φ-In2Ag (No. 140), (110) biaxial strain, ε = -1.5% by r²SCAN → min. optical phonon freq. at Γ (imag. as negative) 45.68 cm^-1
CrTa3 (No. 123), (100) biaxial strain, ε = -2% by PBEsol → min. optical phonon freq. at Γ (imag. as negative) 98.19 cm^-1
ordered InP0.8As0.2 (No. 160) by GFN1-xTB (tight binding) → min. optical phonon freq. at Γ (imag. as negative) 26.08 cm^-1
BeAg2SnTe4 (I-42m) by r²SCAN → min. optical phonon freq. at Γ (imag. as negative) 37.99 cm^-1